DFT results

- trigonal Al₆OsReU₄ (#164), uniaxial [0001] strain of +1.5%: LDA density of states within about 0.4 eV of the Fermi energy 1.695 states/eV per atom, DOS spin polarization near E_F 27.90 %, max. atomic spin moment m_s 1.504 μ_B, energy relative to the unstrained structure 2.125 meV atom⁻¹, stress along the uniaxial loading direction (positive for tension) 2.771 GPa
- tetragonal CrGeO₄ (#113), with the lattice vectors of MoGeO₄: PBEsol density of states within about 0.4 eV of the Fermi energy 0.238 states/eV per atom, DOS spin polarization near E_F 99.70 %, max. atomic spin moment m_s 2.077 μ_B
- rhombohedral Ir₃Ta (#166): PBEsol density of states within about 0.4 eV of the Fermi energy 0.399 states/eV per atom, shear modulus (VRH average) 214.5 GPa, isotropic Young's modulus in the Voigt–Reuss–Hill (VRH) scheme 535.7 GPa, energy relative to the Pm3̄m phase 4.07 meV atom⁻¹, isotropic Poisson ratio (VRH) 0.249, polycrystalline P-wave velocity 5.465 km/s
- Cu4SnGeTe6 (Cm): PBEsol density of states within about 0.4 eV of the Fermi energy 0.238 states/eV per atom
- TiNbC (R3m): r2SCAN density of states within about 0.4 eV of the Fermi energy 0.665 states/eV per atom
- trigonal Au₂CuInPd (#156): LDA density of states within about 0.4 eV of the Fermi energy 0.355 states/eV per atom
- orthorhombic CoIn₂ (#70), under 7.5 GPa: vdW-DF-cx density of states within about 0.4 eV of the Fermi energy 0.879 states/eV per atom
- orthorhombic Cu₃La₂PtY₂ (#25), ordered, space group Pmm2, 25% unlike pairs: r2SCAN density of states within about 0.4 eV of the Fermi energy 0.801 states/eV per atom, relative energy taking the Pmm2 atomic ordering with 75% unlike-species pairs as zero -0.182 meV atom⁻¹
- orthorhombic Ge₃Ni₂Si (#39), under 1.5 GPa: PBEsol density of states within about 0.4 eV of the Fermi energy 0.351 states/eV per atom
- Rh6CoNiAl8 (I4/mmm), +3% biaxial strain in the (001) plane: r2SCAN density of states within about 0.4 eV of the Fermi energy 0.374 states/eV per atom, energy relative to the unstrained structure 25.64 meV atom⁻¹, half-trace of the in-plane stress tensor (compression negative) 10.40 GPa
- tetragonal AuMn (#123), with the lattice vectors of MnPd: r2SCAN+rVV10 density of states within about 0.4 eV of the Fermi energy 0.470 states/eV per atom, max. atomic spin moment m_s 4.076 μ_B, M_orb for the most magnetic atomic species -0.002 μ_B [measured: unstrained AuMn (body-centred tetragonal, c/a < 1, P4/mmm): ordered moment 4.2 μB (for Mn)]
- orthorhombic AlAs₃In₂ (#63), with the lattice vectors of In₂AlSb₃: LDA+SOC density of states within about 0.4 eV of the Fermi energy 0.529 states/eV per atom